Relaxed structures from a DFT study of the aqueous equilibrium [Hf(OH)6]²⁻ + C3H6O3 ⇌ [Hf(C3H4O3)(OH)4]²⁻ + 2 H2O; ligand, in any protonation state: L-lactate

They can include metastable forms and fragments. Learned potentials proposed many of the starting structures.

A dissolved species (3 C, 8 H, 1 Hf and 7 O atoms, charge -2, singlet), relaxed in B3LYP-D4 in a continuum of water:
19
pbc="F F F"
Hf 0.576 -0.306 -1.218
O 0.778 -0.155 0.845
C -0.305 -0.139 1.731
C -0.348 1.154 2.553
C -1.622 -0.336 0.954
O -1.499 -0.399 -0.324
O -2.708 -0.426 1.557
H -0.241 -0.995 2.434
H -0.463 2.027 1.89
H -1.183 1.143 3.27
H 0.591 1.266 3.116
O 0.697 -2.396 -1.175
O -0.352 -0.476 -3.092
O 2.61 -0.22 -1.616
O 0.372 1.759 -1.491
H 0.581 -2.932 -1.97
H -0.637 -1.355 -3.375
H 3.006 0.654 -1.736
H 0.148 2.134 -2.353

A dissolved species (3 C, 10 H, 1 Hf and 8 O atoms, charge -2, singlet), relaxed in B3LYP-D4 in a continuum of water:
22
pbc="F F F"
Hf 0.561 -1.587 -0.927
O -0.056 0.717 1.882
C -0.802 1.629 1.1
C -0.558 3.039 1.629
C -0.499 1.533 -0.412
O 0.29 0.608 -0.813
O -1.046 2.35 -1.175
H -1.884 1.401 1.183
H -0.827 3.087 2.695
H -1.166 3.775 1.084
H 0.504 3.312 1.523
O 1.654 -1.348 -2.69
O -0.487 -1.723 0.934
O 2.29 -1.318 0.22
O 0.68 -3.643 -0.992
O -1.251 -1.473 -1.976
H -1.693 -2.303 -2.202
H 1.056 -4.062 -1.778
H 2.614 -1.243 -2.652
H -1.44 -1.877 0.875
H 2.308 -0.659 0.926
H -0.244 -0.214 1.567

A dissolved species (3 C, 10 H, 1 Hf and 8 O atoms, charge -2, singlet), relaxed in B3LYP-D4 in a continuum of water:
22
pbc="F F F"
Hf 0.783 0.937 0.968
O 0.7 -0.413 -0.532
C 0.15 -1.349 -1.404
C -0.446 -2.542 -0.64
C -0.943 -0.755 -2.327
O -1.082 -1.274 -3.463
O -1.666 0.193 -1.885
H 0.938 -1.732 -2.08
H -1.265 -2.208 0.016
H -0.837 -3.302 -1.334
H 0.332 -3.008 -0.015
O -1.532 0.977 0.567
O 0.807 2.594 -0.339
O 0.399 2.314 2.496
O 0.334 -0.535 2.395
O 2.831 0.841 1.173
H -0.001 -0.275 3.263
H -1.931 1.859 0.612
H 0.318 3.248 2.259
H 3.263 1.302 1.905
H 0.465 2.458 -1.233
H -1.617 0.672 -0.402

A dissolved species (3 C, 8 H, 1 Hf and 7 O atoms, charge -2, singlet), relaxed in B3LYP-D4 in a continuum of water:
19
pbc="F F F"
Hf -1.103 -0.359 -0.804
O 0.543 -0.953 0.302
C 1.207 -0.127 1.215
C 2.69 0.035 0.866
C 0.507 1.245 1.287
O -0.486 1.396 0.484
O 0.901 2.118 2.083
H 1.136 -0.551 2.239
H 3.209 0.655 1.613
H 2.803 0.505 -0.124
H 3.174 -0.954 0.841
O -1.466 -2.09 -1.885
O -2.36 -1.034 0.753
O -2.606 0.907 -1.471
O 0.161 0.292 -2.359
H -2.744 1.797 -1.124
H -2.034 -2.76 -1.481
H -3.31 -0.87 0.683
H -0.223 0.749 -3.118

A dissolved species (3 C, 8 H, 1 Hf and 7 O atoms, charge -2, singlet), relaxed in B3LYP-D4 in a continuum of water:
19
pbc="F F F"
Hf 0.502 1.312 0.038
O -0.126 -0.351 1.116
C -0.087 -1.658 0.617
C -1.479 -2.301 0.589
C 0.544 -1.665 -0.79
O 0.845 -0.508 -1.26
O 0.737 -2.737 -1.394
H 0.573 -2.291 1.246
H -1.43 -3.339 0.227
H -1.904 -2.307 1.605
H -2.153 -1.728 -0.068
O 0.058 2.691 1.52
O 2.464 1.206 0.755
O 1.315 2.438 -1.534
O -1.38 1.568 -0.851
H -1.551 2.296 -1.463
H -0.851 3.017 1.57
H 3.18 1.719 0.36
H 0.741 2.64 -2.286

A dissolved species (3 C, 10 H, 1 Hf and 8 O atoms, charge -2, singlet), relaxed in B3LYP-D4 in a continuum of water:
22
pbc="F F F"
Hf 1.02 -1.199 -0.781
O -1.328 1.635 -0.726
C -1.035 1.95 0.622
C -2.005 1.276 1.599
C 0.414 1.61 1.024
O 1.007 0.659 0.409
O 0.933 2.256 1.954
H -1.133 3.043 0.719
H -1.802 1.593 2.634
H -1.912 0.18 1.545
H -3.039 1.554 1.345
O 3.035 -1.26 -0.212
O 0.44 -2.274 0.929
O 1.277 0.04 -2.443
O -1.089 -0.985 -1.062
O 1.198 -2.876 -1.958
H 1.349 -2.801 -2.91
H 0.906 0.932 -2.459
H 3.566 -2.014 -0.501
H -1.662 -1.426 -0.42
H 1.142 -2.534 1.541
H -1.283 0.642 -0.851

A dissolved species (3 C, 10 H, 1 Hf and 8 O atoms, charge -2, singlet), relaxed in B3LYP-D4 in a continuum of water:
22
pbc="F F F"
Hf 1.047 0.966 -0.525
O 0.077 -0.648 0.258
C -0.991 -1.532 0.138
C -0.684 -2.846 0.869
C -2.342 -0.945 0.628
O -2.376 0.236 1.096
O -3.354 -1.684 0.526
H -1.169 -1.77 -0.932
H 0.251 -3.274 0.477
H -1.487 -3.584 0.731
H -0.556 -2.663 1.949
O 2.67 -0.125 -1.153
O -0.191 0.743 -2.207
O 1.921 1.581 1.285
O 1.593 2.775 -1.447
O -0.752 2.118 0.42
H 3.394 0.322 -1.612
H -0.214 1.447 -2.869
H 2.883 1.514 1.364
H 2.179 3.353 -0.939
H -0.522 2.636 1.207
H -1.379 1.38 0.734

A dissolved species (3 C, 8 H, 1 Hf and 7 O atoms, charge -2, singlet), relaxed in B3LYP-D4 in a continuum of water:
19
pbc="F F F"
Hf -1.297 -0.358 -0.596
O 0.778 -0.488 -0.652
C 1.59 -0.368 0.481
C 2.536 0.834 0.38
C 0.715 -0.264 1.746
O 1.236 -0.235 2.877
O -0.551 -0.213 1.533
H 2.205 -1.282 0.613
H 3.195 0.898 1.259
H 3.165 0.735 -0.518
H 1.96 1.771 0.3
O -1.543 -0.533 -2.646
O -1.311 1.748 -0.706
O -3.226 -0.158 0.181
O -1.541 -2.427 -0.397
H -1.515 0.277 -3.173
H -2.402 -2.826 -0.217
H -0.476 2.173 -0.942
H -3.519 0.715 0.477

A dissolved species with 12 outer waters (3 C, 32 H, 1 Hf and 19 O atoms, charge -2, singlet), relaxed in B3LYP-D4 in a continuum of water:
55
pbc="F F F"
Hf 0.095 -0.268 -0.844
O 0.288 -0.018 1.213
C -0.802 0.089 2.09
C -0.714 1.344 2.962
C -2.107 0.063 1.278
O -1.959 -0.027 0.003
O -3.216 0.118 1.839
H -0.845 -0.796 2.756
H -0.694 2.246 2.333
H -1.571 1.407 3.647
H 0.207 1.314 3.563
O 0.043 -2.357 -0.6
O -0.794 -0.538 -2.707
O 2.133 -0.372 -1.317
O 0.112 1.799 -1.256
H -0.084 -2.86 -1.424
H -0.711 -1.424 -3.099
H 2.522 0.437 -1.68
H 0.185 2.097 -2.174
O 2.1 2.978 0.224
H 2.388 2.274 0.852
H 1.405 2.542 -0.334
O 0.502 4.744 1.537
H 0.763 5.634 1.259
H 1.147 4.135 1.089
O -1.497 -3.49 1.302
H -1.627 -2.822 1.991
H -0.935 -3.04 0.614
O 3.848 -1.215 0.55
H 4.742 -1.217 0.178
H 3.254 -0.888 -0.186
O 2.35 -3.618 0.159
H 2.951 -2.887 0.412
H 1.494 -3.158 -0.044
O -3.494 -0.529 4.496
H -4.17 -1.222 4.484
H -3.375 -0.282 3.547
O -2.3 1.254 -3.918
H -1.715 0.538 -3.525
H -2.727 0.842 -4.684
O 2.714 -2.724 -2.605
H 2.734 -3.264 -1.789
H 2.537 -1.818 -2.244
O -3.901 1.227 -1.607
H -3.275 0.764 -1.01
H -3.409 1.285 -2.456
O 0.12 -3.244 -3.387
H 0.025 -4.13 -3.766
H 1.087 -3.129 -3.207
O 2.679 0.906 2.015
H 3.276 0.243 1.61
H 1.776 0.55 1.796
O -1.586 3.562 -0.015
H -1.016 2.896 -0.474
H -0.952 4.047 0.553

A dissolved species with 12 outer waters (3 C, 32 H, 1 Hf and 19 O atoms, charge -2, singlet), relaxed in B3LYP-D4 in a continuum of water:
55
pbc="F F F"
Hf 0.069 -0.263 -0.843
O 0.236 -0.042 1.22
C -0.866 0.081 2.082
C -0.775 1.34 2.947
C -2.159 0.067 1.251
O -1.994 -0.013 -0.023
O -3.276 0.125 1.795
H -0.929 -0.802 2.748
H -0.736 2.238 2.314
H -1.64 1.417 3.621
H 0.138 1.302 3.56
O -0.025 -2.356 -0.63
O -0.782 -0.489 -2.728
O 2.115 -0.398 -1.272
O 0.127 1.809 -1.224
H -0.175 -2.852 -1.453
H -0.678 -1.365 -3.143
H 2.529 0.411 -1.605
H 0.215 2.114 -2.138
O 2.666 -2.727 -2.614
H 2.66 -3.289 -1.813
H 2.504 -1.827 -2.231
O -2.259 1.329 -3.934
H -1.684 0.603 -3.542
H -2.684 0.928 -4.707
O 2.63 0.821 2.074
H 3.221 0.15 1.674
H 1.724 0.486 1.834
O -3.649 -0.453 4.455
H -2.897 -0.088 4.945
H -3.464 -0.215 3.513
O -3.893 1.291 -1.647
H -3.285 0.811 -1.046
H -3.385 1.354 -2.487
O 2.247 -3.686 0.118
H 2.857 -2.973 0.4
H 1.403 -3.204 -0.084
O 0.081 -3.16 -3.467
H 0.002 -3.902 -4.084
H 1.047 -3.071 -3.27
O 0.518 4.71 1.618
H 0.786 5.597 1.336
H 1.158 4.094 1.172
O -1.56 3.598 -0.005
H -0.932 4.055 0.591
H -0.996 2.922 -0.457
O 3.779 -1.32 0.605
H 4.679 -1.332 0.247
H 3.204 -0.965 -0.133
O -1.604 -3.363 1.304
H -1.151 -4.163 1.605
H -1.016 -2.996 0.588
O 2.108 2.932 0.307
H 1.415 2.516 -0.27
H 2.377 2.215 0.927
